DFT results

bare TiN(100) versus amorphous SiO2 with 4.1 OH per nm², initial uptake of (cyclopentadienyl)indium with no inhibitor, precursor at 10 Pa by transition-state theory on r2SCAN+rVV10 (no better than guessing on published processes) (remark: this method missed its lab check on sticking probabilities; first steps on ideal surfaces, not a film's selectivity; one patch of a glass that a learned potential made; the limits are for a further step that takes 1 s or no time; the reference surface relaxed to a lower form; the slab has a lower form; this approach missed its lab check on selectivity; uptake on TiN(100) may be too low) => lower limit of log10 of the uptake rate on TiN(100) over that on SiO2 (150 °C) 0.8, lower limit of log10 of the uptake rate on TiN(100) over that on SiO2 (250 °C) -1.9, lower limit of log10 of the uptake rate on TiN(100) over that on SiO2 (350 °C) -3.7, upper limit of log10 of the uptake rate on TiN(100) over that on SiO2 (150 °C) 2.5, upper limit of log10 of the uptake rate on TiN(100) over that on SiO2 (250 °C) 2.1, upper limit of log10 of the uptake rate on TiN(100) over that on SiO2 (350 °C) 1.7